Computed values

r²SCAN gives interstitial O at the Σ5 (210)[001] symmetric tilt grain boundary in diamond-cubic Si (q = 0, areal solute density of 1 per 0.99 nm²) (remark: not checked against measurements) a lowest segregation energy, referenced to an interstitial site in bulk Si (negative values favour segregation) of -0.82 eV.